Formula & Case & Theory & Remark & Initial-state Ga 1s binding-energy shift (relative to its element's mean in the defect-free film) [eV] & Initial-state Ga 1s binding-energy shift (relative to the same atom without the defect) [eV] \\
\hline
reduced-density amorphous InGaZnO$_4$ (ρ = 4.75 g cm⁻³) & Ga atom (neighbours O at 1.86, 1.87, 1.88 and 1.88 Å; nearest metal Ga at 2.68 Å; 2.51 Å from the defect) at an O vacancy (charge +2; the missing O was bonded to 2 Ga and 1 Zn; nearest metals Ga at 2.5 Å, Ga at 2.9 Å, Zn at 3.0 Å, Ga at 3.6 Å and In at 3.8 Å) & r²SCAN & not checked against measurements; a learned potential made the glass; without the cell's charged background, about 0.2 eV higher per unit of positive charge; with the core hole its sign may differ & 0.71 & 1.04 \\
non-crystalline Ga$_2$O$_3$ & Ga atom (bonded to 5 O; 3.95 Å from the defect) at interstitial H (charge -1; as a hydroxyl; nearest metals Ga at 2.4 Å, Ga at 2.7 Å, Ga at 2.8 Å, Ga at 2.9 Å and Ga at 3.1 Å) & r²SCAN & not checked against measurements; a learned potential made the glass; metals trap two of the electrons, and in HSE06 such forms are almost never as stable as charge +1; without the cell's charged background, about 0.2 eV higher per unit of positive charge; with the core hole its sign may differ & -0.18 & 0.06 \\
amorphous ternary oxide containing indium and gallium in a mole ratio of 1 to 1 & Ga atom (bonded to 5 O; 3.61 Å from the defect) at an O vacancy holding two H (charge 0; as two H on metals; the missing O was bonded to 1 In and 2 Ga; nearest metals Ga at 1.8 Å, In at 2.1 Å, Ga at 2.9 Å, Ga at 3.0 Å and Ga at 3.3 Å) & r²SCAN & not checked against measurements; a learned potential made the glass; includes a lasting rearrangement of the glass; with the core hole its sign may differ & -0.38 & -0.20 \\